Calculations on the (10-10) Sc3Ru3As2P surface in No. 189 (top layer Sc, then As) with r2SCAN meta-GGA yield a surface energy of 1.83 J/m². With r2SCAN meta-GGA, we obtain for the (100) surface of SrNdCuS3 in Pnma (ending in S over Nd and S) a surface energy of 0.73 J/m². Calculations on the (1 3 1) Cr2B3 surface in No. 63 (top layer B, then CrB2) with r2SCAN meta-GGA yield a surface energy of 2.35 J/m². Calculations on the (100) surface of HfTaFe4 in F-43m (ending in half a plane of Hf over 2 Fe) with r2SCAN meta-GGA yield a surface energy of 2.89 J/m². Calculations on the (1 0 1) Ag2CrTe4 surface in No. 74 (top layer half a layer of Cr, then Ag) with r2SCAN+rVV10 yield a surface energy of 0.54 J/m². Calculations on the (1 1 0) GaP2O6F surface in No. 15 (top layer O, then PO) with r2SCAN meta-GGA yield a surface energy of 0.56 J/m². With r2SCAN meta-GGA, we obtain for the (10-10) Na2MgSn surface in No. 194 (top layer half a layer of Mg, then Na2Sn) a surface energy of 0.50 J/m². Calculations on the (0 0 1) palladium ditelluride surface in No. 64 (top layer Te, then Pd) with r2SCAN+rVV10 yield a surface energy of 0.27 J/m². With r2SCAN+rVV10, we obtain for the (10-14) TlTmS2 surface in No. 166 (top layer S, then TlTm) a surface energy of 0.58 J/m². With r2SCAN meta-GGA, we obtain for the (101) surface of La2Y2Sn2O in I4/mmm (ending in half a plane of YO over La) a surface energy of 1.06 J/m². With r2SCAN meta-GGA, we obtain for the (1 0 0) elpasolite Rb2NaYF6 surface (top layer half a layer of Rb2F2, then NaYF4) a surface energy of 0.40 J/m². Calculations on the (0001) PrVGe3 surface in No. 194 (top layer half a layer of V, then PrGe3) with r2SCAN meta-GGA yield a surface energy of 1.28 J/m². With r2SCAN meta-GGA, we obtain for the (0 0 1) CaFe2O4-type BaGd2O4 surface (top layer O, then O and Ba) a surface energy of 0.87 J/m². Calculations on the (1 1 0) inverse perovskite Ca3SnO surface (top layer half a layer of Ca, then CaSnO) with r2SCAN meta-GGA (remark: The ionisation energy lies outside the usual range, so it may be wrong) yield a surface energy of 0.94 J/m². With r2SCAN meta-GGA, we obtain for the (1 0 -2) BaPdF5 surface in No. 15 (top layer 2 F, then BaPdF) a surface energy of 0.46 J/m². Calculations on the (1 0 -1) NiPt3Si4 surface in No. 11 (top layer PtSi, then Ni) with r2SCAN meta-GGA yield a surface energy of 1.63 J/m². With r2SCAN meta-GGA, we obtain for the (101) surface of NdMn2Si2 in I4/mmm (ending in half a plane of Nd over Mn) a surface energy of 1.66 J/m². With r2SCAN+rVV10, we obtain for the (0001) GaSiSe surface in No. 166 (top layer Se, then Ga) a surface energy of 0.13 J/m². Calculations on the (2 1 2) Ag2BiS3 surface in No. 2 (top layer Ag2BiS3, then Ag2BiS3) with r2SCAN meta-GGA yield a surface energy of 0.40 J/m². With r2SCAN+rVV10, we obtain for the (1 0 1) rubidium tetrathiotungstate surface in No. 62 (top layer Rb, then 2 S and S) a surface energy of 0.30 J/m². Calculations on the (0 0 1) face of pentahydroborite (CaB2O(OH)6·2H2O) (top layer H, then H, O (out of OH), H, H (out of OH) and O) with r2SCAN+rVV10 yield a surface energy of 0.50 J/m². With r2SCAN meta-GGA, we obtain for the (001) surface of HoBi2O4Br in P4/mmm (ending in half a plane of Br over Bi) a surface energy of 0.36 J/m². Calculations on the (001) surface of Ba3Al2N4 in Pnna (ending in 3 Ba over 2 N) with r2SCAN meta-GGA (remark: The ionisation energy lies outside the usual range, so it may be wrong) yield a surface energy of 0.73 J/m². Calculations on the (0 0 1) LuMoO4Br surface in No. 2 (top layer O, then Br and Mo) with r2SCAN meta-GGA yield a surface energy of 0.46 J/m².